Simulation summary

In1 Ir1 O6 Sc1 in P-31c, No. 163; r2SCAN shifted to the HSE06 gap; theoretical onset above band gap 0.09 eV; onset of direct absorption at 10 per μm 1.98 eV; direct absorption at 589 nm 20 per μm; efficiency of an ideal solar cell 0.5 μm thick by direct absorption 25.4 %
Cu1 Mn1 Sb2 in P-3m1, No. 164; r2SCAN; plasma frequency 4.69 eV; rms Fermi velocity 6.56 ×10⁵ m/s; resistivity times mean free path 15.5 ×10⁻¹⁶ Ω m²; lowest plasma frequency 4.10 eV; highest plasma frequency 4.95 eV; resistivity times mean free path along best axis 14.0 ×10⁻¹⁶ Ω m²